DFT results

crystal & space group & case & theory & remark & result \\
\hline
cubic yttria & Ia3̄, No. 206 & Bi_{Y} defect, charge-state-specific ground-state geometry & DD-r²SCAN & not checked against measurements & transition level (+2/0) above Ev 2.56 eV; pressure coefficient of ε(+2/0) − EV 26 meV/GPa; shift per unit pressure of the (+2/0) trap depth measured from the conduction band edge, EC − ET 3 meV/GPa \\
ordered Hf₀.₅Zr₀.₅O₂ & Pc, No. 7 & (Sc_{Hf} + Y_{Zr}) complex, ordered alloy, lowest-energy configuration for each charge state & r2SCAN & the pair may not be bound; not checked against measurements & transition level (0/-2) above Ev 0.19 eV; pressure coefficient of ε(0/-2) − EV -9 meV/GPa; shift per unit pressure of the (0/-2) trap depth measured from the conduction band edge, EC − ET 22 meV/GPa \\
corundum-type gallium(III) oxide & - & Ptᵢ defect & DD-RSH-CAM & a lower state may be missing; spin-orbit coupling matters here, and is left out; not converged with the cell's size; less sure for a partly filled d or f shell; a charge may not be stable; an unsure finite-size correction; the carriers may be the host's own; the host's gap may be too wide; the guest may have taken a host atom's site; this method missed its lab check & transition level (+5/+4) above Ev 0.11 eV; transition level (+5/+4) below Ec 5.78 eV \\
diamond cubic Si & Fd-3m & Au on Si's site next to Ga on Si's site, in its lowest form at each charge & r2SCAN & the spin is unsure & donor level (+1/0) above Ev 0.09 eV; pressure coefficient of ε(+1/0) − EV 1 meV/GPa; shift per unit pressure of the (+1/0) trap depth measured from the conduction band edge, EC − ET -19 meV/GPa \\
ordered In₀.₇₅Al₀.₂₅As & P4̄3m, No. 215 & Bi_{In} defect, ordered alloy & DD-RSH-CAM & spin-orbit coupling matters here, and is left out & double donor level (+2/+1) above Ev 0.36 eV; double donor level (+2/+1) below Ec 0.80 eV; donor level (+1/0) above Ev 0.79 eV; donor level (+1/0) below Ec 0.36 eV \\
zinc-blende cadmium telluride & - & Ta_{Cd} defect & r²SCAN+rVV10 with HSE06 band edges & spin-orbit coupling matters here, and is left out; less sure for a partly filled d or f shell; a charge may not be stable & triple donor level (+3/+2) above Ev 0.21 eV; triple donor level (+3/+2) below Ec 1.37 eV \\
monoclinic hafnia & P2₁/c, No. 14 & (Nb_{Hf} + Nᵢ) complex, charge-state-specific ground-state geometry & HSE06 & the pair may not be bound; not checked against measurements & triple donor level (+3/+2) above Ev 1.59 eV; pressure coefficient of ε(+3/+2) − EV -9 meV/GPa; shift per unit pressure of the (+3/+2) trap depth measured from the conduction band edge, EC − ET 10 meV/GPa \\
cubic diamond (carbon) & - & (Be_{C} + N_{C}) complex, charge-state-specific ground-state geometry & DD-r²SCAN & - & acceptor level (0/-1) above Ev 1.38 eV; pressure coefficient of ε(0/-1) − EV -1 meV/GPa; shift per unit pressure of the (0/-1) trap depth measured from the conduction band edge, EC − ET 7 meV/GPa \\
beta-silicon nitride & - & (C_{N} + Hᵢ) complex, N site with Si coordination number 3 and average bond distance 1.74 Å, supercell moment 1 μB for charge -1, 0 μB for charge -2, metastable atomic arrangement for charge -1 & HSE06 & one charge is never the lowest (negative U); the pair isn't bound at some charges & double acceptor level (-1/-2) above Ev 3.27 eV; double acceptor level (-1/-2) below Ec 2.49 eV \\
ordered Ga₀.₅Al₀.₅Sb & P4̄m2, No. 115 & Pt_{Ga} defect, ordered alloy & r²SCAN+rVV10 with HSE06 band edges & spin-orbit coupling matters here, and is left out; less sure for a partly filled d or f shell; a lower state may be missing & acceptor level (0/-1) above Ev 0.58 eV; acceptor level (0/-1) below Ec 0.51 eV \\
rutile titania & - & Pt_{Ti} defect, total magnetic moment 1 μB for q = -1 and 0 μB for q = -2 & HISS & the spin is unsure; depends on the cell's size; this method missed its lab check & double acceptor level (-1/-2) above Ev 3.93 eV; double acceptor level (-1/-2) below Ec 0.23 eV \\
zinc-blende cadmium sulphide & - & Auᵢ defect & HSE06 + a hydrogenic model with r²SCAN's band mass & a lower state may be missing; spin-orbit coupling matters here, and is left out; less sure for a partly filled d or f shell; this method missed its lab check & donor level (+1/0) above Ev 2.08 eV; donor level (+1/0) below Ec 0.03 eV \\
zinc-blende GaP & F-43m & Cl on P's site, net spin 1 μB at charge +1 and 0 μB at charge 0 & HSE06 & one charge is never the lowest (negative U) & donor level (+1/0) above Ev 1.46 eV; donor level (+1/0) below Ec 0.80 eV \\
monoclinic zirconium dioxide & - & Ir_{Zr} defect, total magnetic moment 2 μB for q = +1 and 1 μB for q = 0 & r2SCAN & the spin is unsure; this method missed its lab check & donor level (+1/0) above Ev 1.23 eV; donor level (+1/0) below Ec 2.93 eV \\
wurtzite zinc(II) oxide & P6₃mc, No. 186 & P_{O} defect, total magnetic moment 1 μB for q = +6 and 0 μB for q = +5 & DD-r²SCAN & it has rearranged away from the named sites; the same atoms are lower as another defect; an unsure charge correction & transition level (+6/+5) above Ev 0.64 eV; transition level (+6/+5) below Ec 2.71 eV \\
3R-molybdenum disulphide & - & Agᵢ defect & r²SCAN+rVV10 with HSE06 band edges + a hydrogenic model with r²SCAN's band mass & a lower state may be missing; less sure for a partly filled d or f shell & donor level (+1/0) above Ev 1.35 eV; donor level (+1/0) below Ec 0.08 eV \\